Calculations on an O atom (bonded to 2 Zr at 2.11 to 2.24 Å and 2 Hf at 2.15 to 2.17 Å; 2.5 Å from the defect's centre; 5.2 Å into the orthorhombic Hf0.5Zr0.5O2 from the interface) at an O vacancy (charge -2; 4.5 Å into the orthorhombic Hf0.5Zr0.5O2 from the interface) in a stack of o-phase Hf0.5Zr0.5O2(100) on an amorphous SiO2 layer with PBEsol ΔSCF on HSE06 geometries (remark: atoms' shifts narrowly missed their lab check; one small model of the interface; the alloy is an ordered stand-in) yield an O 1s BE shift with respect to the mean line of pristine o-Hf0.5Zr0.5O2 of 0.21 eV, an O 1s initial-state shift relative to the mean line in orthorhombic-phase Hf0.5Zr0.5O2 without the defect of 0.27 eV and a screening part of the O 1s XPS chemical shift, measured from the mean line position within the orthorhombic Hf0.5Zr0.5O2 with the defect absent of -0.06 eV.

Calculations on polar orthorhombic ZrO2 (space group Pca2_1) with 6.25% of the cations replaced by Sc and 3.12% by Mo (zero stress, single Zr29Sc2MoO64 SQS, homogeneous polarization switching via the tetragonal phase) with GGA-PBEsol (remark: not checked against measurements) yield a ferroelectric switching barrier of 33.7 meV per formula unit, a ΔE(reversed − initial), same dopant site occupancy of -0.6 meV per formula unit and a ½ΔP on switching, c-axis component of 53.8 μC/cm².